{"compound": "Pt₂SrB", "space_group": "P6₂22, #180", "method": "r²SCAN", "average QTAIM charge of Sr [e]": 1.40, "average QTAIM charge of Pt [e]": -0.82, "average QTAIM charge of B [e]": 0.23}
{"compound": "Bi₃Ba₈Sb₂", "space_group": "Cmmm, #65", "method": "r2SCAN+rVV10", "average QTAIM charge of Ba [e]": 1.20, "average QTAIM charge of Bi [e]": -1.83, "average QTAIM charge of Sb [e]": -2.07}
{"compound": "CaNb₂O₂₁P₆", "space_group": "C2/m, #12", "method": "r²SCAN", "average QTAIM charge of Ca [e]": 1.70, "average QTAIM charge of Nb [e]": 2.99, "average QTAIM charge of P [e]": 3.90, "average QTAIM charge of O [e]": -1.48}
{"compound": "Mo₂KRb₃O₈", "space_group": "P-3m1, #164", "method": "r²SCAN", "average QTAIM charge of Rb [e]": 0.89, "average QTAIM charge of K [e]": 0.87, "average QTAIM charge of Mo [e]": 2.66, "average QTAIM charge of O [e]": -1.11}
{"compound": "Sn₂Au₃Sr₃", "space_group": "Cmcm, #63", "method": "r²SCAN", "average QTAIM charge of Sr [e]": 1.38, "average QTAIM charge of Au [e]": -1.24, "average QTAIM charge of Sn [e]": -0.21}
{"compound": "MnCoP₄O₁₂", "space_group": "C2/c, #15", "method": "r2SCAN+U", "average QTAIM charge of Co [e]": 1.52, "average QTAIM charge of Mn [e]": 1.65, "average QTAIM charge of P [e]": 3.89, "average QTAIM charge of O [e]": -1.56}
{"compound": "In₃Rh₂Ca", "space_group": "Cmcm, #63", "method": "r²SCAN", "average QTAIM charge of Ca [e]": 1.37, "average QTAIM charge of Rh [e]": -0.99, "average QTAIM charge of In [e]": 0.20}
{"compound": "CdBr2·2H2O", "space_group": "C2/m", "method": "r2SCAN+rVV10", "average QTAIM charge of Cd [e]": 1.24, "average QTAIM charge of O [e]": -1.23, "average QTAIM charge of H [e]": 0.61, "average QTAIM charge of Br [e]": -0.61}
{"compound": "NpRaS₃", "space_group": "Pnma, #62", "method": "r2SCAN+rVV10", "average QTAIM charge of Ra [e]": 1.57, "average QTAIM charge of Np [e]": 2.03, "average QTAIM charge of S [e]": -1.20}
{"compound": "EuAlF5", "space_group": "Immm", "method": "r²SCAN", "average QTAIM charge of Eu [e]": 1.73, "average QTAIM charge of Al [e]": 2.65, "average QTAIM charge of F [e]": -0.88}
{"compound": "Ca4Ag3Sn", "space_group": "R-3m", "method": "r²SCAN", "average QTAIM charge of Ca [e]": 1.34, "average QTAIM charge of Ag [e]": -1.20, "average QTAIM charge of Sn [e]": -1.78}
{"compound": "Te₂S₃Cl", "space_group": "P-1, #2", "method": "r2SCAN+rVV10", "average QTAIM charge of Te [e]": 1.01, "average QTAIM charge of S [e]": -0.47, "average QTAIM charge of Cl [e]": -0.60}
{"compound": "VW", "space_group": "P21/m", "method": "r²SCAN", "average QTAIM charge of V [e]": 0.64, "average QTAIM charge of W [e]": -0.64}
{"compound": "C₁₂H₁₆O₇", "space_group": "P-1, #2", "method": "r2SCAN+rVV10", "average QTAIM charge of C [e]": 0.59, "average QTAIM charge of H [e]": 0.06, "average QTAIM charge of O [e]": -1.15}
{"compound": "IrMoNb₂", "space_group": "P4/mmm, #123", "method": "r²SCAN", "average QTAIM charge of Nb [e]": 1.00, "average QTAIM charge of Mo [e]": -0.49, "average QTAIM charge of Ir [e]": -1.52}
{"compound": "VRhIr2", "space_group": "Cmcm", "method": "r²SCAN", "average QTAIM charge of V [e]": 1.36, "average QTAIM charge of Rh [e]": -0.26, "average QTAIM charge of Ir [e]": -0.55}
{"compound": "Ru₂CoCr", "space_group": "P4/mmm, #123", "method": "r²SCAN", "average QTAIM charge of Cr [e]": 0.83, "average QTAIM charge of Co [e]": -0.01, "average QTAIM charge of Ru [e]": -0.41}
{"compound": "SrLiK₂Br₅", "space_group": "Cmc2₁, #36", "method": "r2SCAN+rVV10", "average QTAIM charge of K [e]": 0.85, "average QTAIM charge of Li [e]": 0.90, "average QTAIM charge of Sr [e]": 1.58, "average QTAIM charge of Br [e]": -0.84}
{"compound": "In₆Zr₅Hf", "space_group": "Immm, #71", "method": "r²SCAN", "average QTAIM charge of Hf [e]": 0.78, "average QTAIM charge of Zr [e]": 0.88, "average QTAIM charge of In [e]": -0.86}
{"compound": "Cu₃RhHf₂", "space_group": "P4mm, #99", "method": "r²SCAN", "average QTAIM charge of Hf [e]": 1.57, "average QTAIM charge of Rh [e]": -1.18, "average QTAIM charge of Cu [e]": -0.66}
{"compound": "RuTc", "space_group": "P-6m2, #187", "method": "r²SCAN", "average QTAIM charge of Tc [e]": 0.19, "average QTAIM charge of Ru [e]": -0.19}
{"compound": "LaCuIn6", "space_group": "P4/mmm", "method": "r²SCAN", "average QTAIM charge of La [e]": 1.44, "average QTAIM charge of Cu [e]": -0.38, "average QTAIM charge of In [e]": -0.18}
{"compound": "Ir₈CoCr₂", "space_group": "C2/m, #12", "method": "r²SCAN", "average QTAIM charge of Cr [e]": 1.04, "average QTAIM charge of Co [e]": 0.58, "average QTAIM charge of Ir [e]": -0.33}
{"compound": "VBaO₃", "space_group": "Cm, #8", "method": "r2SCAN+U", "average QTAIM charge of Ba [e]": 1.62, "average QTAIM charge of V [e]": 2.13, "average QTAIM charge of O [e]": -1.25}
{"compound": "C₁₁H₁₆O₃", "space_group": "C222₁, #20", "method": "r2SCAN+rVV10", "average QTAIM charge of C [e]": 0.29, "average QTAIM charge of H [e]": 0.02, "average QTAIM charge of O [e]": -1.16}
{"compound": "vaterite-type GdBO₃", "space_group": "C2/c, #15", "method": "r²SCAN", "average QTAIM charge of Gd [e]": 2.22, "average QTAIM charge of B [e]": 2.43, "average QTAIM charge of O [e]": -1.55}
{"compound": "Li₂C₂", "space_group": "Immm, #71", "method": "r²SCAN", "average QTAIM charge of Li [e]": 0.88, "average QTAIM charge of C [e]": -0.88}
{"compound": "In₄MnZnS₈", "space_group": "Cm, #8", "method": "r2SCAN+rVV10", "average QTAIM charge of Zn [e]": 0.96, "average QTAIM charge of Mn [e]": 1.31, "average QTAIM charge of In [e]": 1.36, "average QTAIM charge of S [e]": -0.96}
{"compound": "Al₃Au₂PdZr₃", "space_group": "P-62m, #189", "method": "r²SCAN", "average QTAIM charge of Zr [e]": 1.67, "average QTAIM charge of Pd [e]": -3.13, "average QTAIM charge of Au [e]": -2.93, "average QTAIM charge of Al [e]": 1.33}
{"compound": "Ni₂₁Er₂B₆", "space_group": "Fm-3m, #225", "method": "r²SCAN", "average QTAIM charge of Er [e]": 1.48, "average QTAIM charge of Ni [e]": -0.05, "average QTAIM charge of B [e]": -0.31}
{"compound": "HgRbF₂", "space_group": "Pm, #6", "method": "r²SCAN", "average QTAIM charge of Rb [e]": 0.90, "average QTAIM charge of Hg [e]": 0.65, "average QTAIM charge of F [e]": -0.78}
{"compound": "VNi2Pt", "space_group": "I-4m2", "method": "r²SCAN", "average QTAIM charge of V [e]": 1.28, "average QTAIM charge of Ni [e]": -0.11, "average QTAIM charge of Pt [e]": -1.06}